Simulation summary

We ran r²SCAN+rVV10 on bis(ethylcyclopentadienyl)ruthenium adsorbed on a full inhibitor layer of butyltrihydroxysilane (bound by Si(nBu)(OH)3 → SiC4H11O3* + ½ H2; 5.1 per nm²), less one molecule per cell, on bare (0001) face of ruthenium (1.57 nm² periodic slab model) (remark: the reference layer relaxed to a lower form) and found that its shortest H(molecule)–H(inhibitor) distance is 2.20 Å, its height of the precursor's Ru relative to the undisturbed layer's topmost non-H atom is 2.5 Å and its Bader charge of the adsorbate is 0.01 e.
We ran r²SCAN+rVV10 on bis(ethylcyclopentadienyl)ruthenium adsorbed on a full inhibitor layer of aniline (bound by aniline + OH* → C6H6N* + H2O; 3.3 per nm²) on OH-terminated hexagonal La2O3(0001) at a coverage of 10.0 OH nm⁻² (1.20 nm² periodic slab model) (remark: the slab has a lower form; the surface has many forms, and lower ones may exist) and found that its shortest H(molecule)–H(inhibitor) distance is 2.15 Å, its height of the precursor's Ru relative to the undisturbed layer's topmost non-H atom is 2.4 Å and its Bader charge of the adsorbate is -0.01 e.
When bis(ethylcyclopentadienyl)ruthenium adsorbed on a full inhibitor layer of benzoic acid (bound by PhCOOH + OH* → C7H5O2* + H2O; 3.4 per nm²) on a-SiO2 (4.1 OH/nm²) (1.45 nm² periodic slab model) is calculated with r²SCAN+rVV10 (remark: one patch of a glass that a learned potential made; the slab has a lower form), the shortest H(molecule)–H(inhibitor) distance is 2.28 Å, the height of the precursor's Ru relative to the undisturbed layer's topmost non-H atom is 0.5 Å and the Bader charge of the adsorbate is 0.00 e.
When tetraisopropoxohafnium adsorbed on a full inhibitor layer of aniline (bound by aniline → C6H6N* + ½ H2; 2.7 per nm²) on bare (110) face of tungsten (1.48 nm² periodic slab model) is calculated with r²SCAN+rVV10, the shortest H(molecule)–H(inhibitor) distance is 2.12 Å, the height of the precursor's Hf relative to the undisturbed layer's topmost non-H atom is 1.2 Å and the Bader charge of the adsorbate is -0.03 e.
We ran r²SCAN+rVV10 on bis(ethylcyclopentadienyl)ruthenium adsorbed on a full inhibitor layer of butylsilane (bound by SiH3(nBu) → SiC4H11* + ½ H2; 6.1 per nm²), less one molecule per cell, on bare (111) face of copper (1.48 nm² periodic slab model) and found that its shortest H(molecule)–H(inhibitor) distance is 2.13 Å, its height of the precursor's Ru relative to the undisturbed layer's topmost non-H atom is 2.4 Å and its Bader charge of the adsorbate is 0.00 e.
We ran r²SCAN+rVV10 on tetrakis(dimethylamido)hafnium adsorbed on a full inhibitor layer of benzotriazole (bound by benzotriazole + OH* → C6H4N3* + H2O; 4.2 per nm²), less one molecule per cell, on a-HfO2 (6.7 OH/nm²) (1.19 nm² periodic slab model) (remark: one patch of a glass that a learned potential made) and found that its shortest H(molecule)–H(inhibitor) distance is 2.13 Å, its height of the precursor's Hf relative to the undisturbed layer's topmost non-H atom is 0.8 Å and its Bader charge of the adsorbate is 0.00 e.
When (cyclopentadienyl)indium adsorbed on a full inhibitor layer of aniline (bound by aniline → C6H6N* + ½ H2; 4.5 per nm²) on clean TiN(100) (1.78 nm² periodic slab model) is calculated with r²SCAN+rVV10 (remark: its electronic state is in doubt), the shortest H(molecule)–H(inhibitor) distance is 2.34 Å, the height of the precursor's In relative to the undisturbed layer's topmost non-H atom is 5.1 Å and the Bader charge of the adsorbate is 0.01 e.
When bis(ethylcyclopentadienyl)ruthenium adsorbed on a full inhibitor layer of butylphosphonic acid (bound by BuPO3H2 → PC4H10O3* + ½ H2; 5.4 per nm²) on bare Co(0001) (1.47 nm² cell) is calculated with r²SCAN+rVV10, the shortest H(molecule)–H(inhibitor) distance is 2.07 Å, the height of the precursor's Ru relative to the undisturbed layer's topmost non-H atom is 4.3 Å and the Bader charge of the adsorbate is 0.00 e.
We ran r²SCAN+rVV10 on bis(ethylcyclopentadienyl)ruthenium adsorbed on a full inhibitor layer of (dimethylamino)trimethylsilane (bound by SiMe3(NMe2) + H* → SiC3H9* + C2H7N; 3.3 per nm²) on Si0.5Ge0.5(100) with OH on each dimer's Si and H on its Ge, on alternate sides of the row (1.22 nm² periodic slab model) (remark: one random arrangement of the alloy) and found that its shortest H(molecule)–H(inhibitor) distance is 2.26 Å and its height of the precursor's Ru relative to the undisturbed layer's topmost non-H atom is 3.0 Å.
When tricarbonyl(trimethylenemethane)ruthenium adsorbed on a full inhibitor layer of butanethiol (bound by BuSH + OH* → C4H9S* + H2O; 5.7 per nm²) on native cobalt oxide, modelled as wurtzite CoO(0001) with 5.7 bridging OH/nm² (1.40 nm² periodic slab model) is calculated with r²SCAN+rVV10, the shortest H(molecule)–H(inhibitor) distance is 2.36 Å, the height of the precursor's Ru relative to the undisturbed layer's topmost non-H atom is 3.7 Å and the Bader charge of the adsorbate is -0.01 e.
When (cyclopentadienyl)tris(dimethylamido)hafnium adsorbed on a full inhibitor layer of octylphosphonic acid (bound by OctPO3H2 + NH2* → PC8H18O3* + NH3; 4.3 per nm²) on a-Si3N4 with an areal density of 4.3 per nm² for NH2 and 4.3 per nm² for NH (1.16 nm² periodic slab model) is calculated with r²SCAN+rVV10 (remark: one patch of a glass that a learned potential made; the slab has a lower form), the shortest H(molecule)–H(inhibitor) distance is 2.15 Å, the height of the precursor's Hf relative to the undisturbed layer's topmost non-H atom is 2.4 Å and the Bader charge of the adsorbate is 0.01 e.
When (tert-butylimido)tris(dimethylamido)tantalum adsorbed on a full inhibitor layer of aniline (bound by aniline → C6H6N* + ½ H2; 2.6 per nm²) on bare (110) face of molybdenum (1.54 nm² periodic slab model) is calculated with r²SCAN+rVV10, the shortest H(molecule)–H(inhibitor) distance is 2.06 Å, the height of the precursor's Ta relative to the undisturbed layer's topmost non-H atom is 3.9 Å and the Bader charge of the adsorbate is -0.01 e.